{"formula": "freestanding (111)-oriented HfO₂ thin film 5 cation layers thick, cut from the ferroelectric orthorhombic Pca2_1 phase", "case": "polar axis ∥ c, double-sided H₂O adsorption at 5 per 45 Å² per face", "xc": "one-shot HSE06 on r2SCAN+rVV10 orbitals and geometries", "remark": "not checked against measurements; some molecules are loosely bound and turn easily; sensitive to the arrangement of H; the k-mesh can miss a band edge", "E_vac − E_CBM(bulk) at the positive polar face [eV]": -0.35, "depth of the bulk conduction band minimum below the vacuum level of the negative polar face [eV]": 2.86}
{"formula": "a free-standing (001) film of 6 cation layers cut from monoclinic (P21/c) ZrO2", "case": "bare", "xc": "one-shot HSE06 on r2SCAN+rVV10 orbitals and geometries", "remark": "not checked against measurements; the k-mesh can miss a band edge", "E_vac − E_CBM(bulk) averaged over both faces [eV]": 3.03}
{"formula": "freestanding (001)-oriented tetragonal Hf₀.₅Zr₀.₅O₂ (P42/nmc) thin film with a thickness of 4 cation layers", "case": "hkl relative to a 3.6 Å × 3.6 Å × 5.2 Å cell, alternating Hf and Zr cation planes, each surface covered with 2 H₂O per 26 Å² cell", "xc": "r2SCAN+rVV10", "remark": "not checked against measurements; it may have no barrier to the lower form; sensitive to the arrangement of H; only metastable; the k-mesh can miss a band edge", "electron affinity (EA) from the bulk conduction band minimum, higher-vacuum-level face [eV]": 1.22, "E_vac − E_CBM(bulk) at the face with the lower vacuum level [eV]": 0.65}